Mo₂TaC₃ [#187], under uniaxial strain of +1.6% in the [0001] direction
functional: DFT-PBE
mean ε_trans: -0.310 %

TaCo₆GeSi [#174]
functional: MACE-MPA-0 (machine-learned potential)
V/N: 11.8 Å³ per atom